Computed values

rVV10 predicts that Br substituting for Se (site 2 of 4) in HfSnS2Se2 (space group P3m1) (1 in 16) (remark: doubtful) has a theoretical largest eigenvalue gap in the neighborhood of the Fermi level of 0.362 eV. HSE06 gives rhombohedral ordered Sc0.6In0.2Ga0.2N (space group R3m, no. 160) a theoretical largest eigenvalue gap in the neighborhood of the Fermi level of 1.727 eV and a theoretical energy separation between the highest filled and lowest empty states of 1.727 eV.